DFT results

[r2SCAN+rVV10] Rh_5 on the (101) surface of α-cristobalite SiO2 bearing 4.9 F atoms per nm², unreacted with the surface (remark: this method missed its lab check; rests on an intact structure that is metastable against reacting with the surface): energy of the heaped or upright form less the flat-lying form = -1.52 eV
[HSE06+D3(BJ)//r2SCAN+rVV10] 4-atom Bi cluster on a single sheet of h-BN, unreacted with the surface (remark: the same calculation in r2SCAN+rVV10 missed its lab check): energy of the heaped or upright form less the flat-lying form = -1.57 eV
[DFT (PBEsol)] 2-atom rhodium nucleus on the surface of monolayer WS2, unreacted with the surface (remark: the same calculation in r2SCAN+rVV10 missed its lab check): energy of the heaped or upright form less the flat-lying form = 1.90 eV
[rev-vdW-DF2] a 5-atom Sb cluster on bare GaN(10-10), unreacted with the surface (remark: the same calculation in r2SCAN+rVV10 missed its lab check; a larger cell may hold a lower, longer shape): energy of the heaped or upright form less the flat-lying form = 1.14 eV
[r2SCAN+rVV10] adsorbed Pt 2-mer on O-modified Ru(0001) (2×2 adlayer, θ = 1/4, hcp threefold sites), unreacted with the surface (remark: this method missed its lab check; rests on an intact structure that is metastable against reacting with the surface; the slab's magnetism may be an artefact): energy of the heaped or upright form less the flat-lying form = 2.48 eV
[DFT (PBEsol)] W_4 cluster on the clean m-HfO2(-111) surface, unreacted with the surface (remark: the same calculation in r2SCAN+rVV10 missed its lab check): energy of the heaped or upright form less the flat-lying form = 0.26 eV
[HSE06+D3(BJ)//r2SCAN+rVV10] a 6-atom Rh cluster on monolayer MoTe2, unreacted with the surface (remark: the same calculation in r2SCAN+rVV10 missed its lab check; rests on an intact structure that is metastable against reacting with the surface; the flat form isn't level): energy of the heaped or upright form less the flat-lying form = -0.32 eV
[RPBE] a 2-atom Rh cluster on TiN(111), with a full layer of NH in the places of the next N, unreacted with the surface (remark: the same calculation in r2SCAN+rVV10 missed its lab check; rests on an intact structure that is metastable against reacting with the surface; an idealized termination; the flat form isn't level): energy of the heaped or upright form less the flat-lying form = 0.12 eV